formula; space group; case; method; remark; Zr-91 spin-dipolar hyperfine constant A_dip (A∥ = A_iso + 2A_dip) [MHz]
monoclinic ZrO2; P21/c; Cl on O's site next to N on O's site, charge +1, spin 1/2, on the O site with 3 Zr at a mean 2.09 Å and the O site with 3 Zr at a mean 2.09 Å, about C1 symmetry, nucleus: Zr with 5 O at 2.04 to 2.24 Å, 1 N at 2.16 Å and 1 Cl at 2.63 Å, 2.16 Å from the atom with the most spin; PBEsol on HSE06 geometries; "this charge is never the stable one; the isotropic part lacks core polarization"; -0.66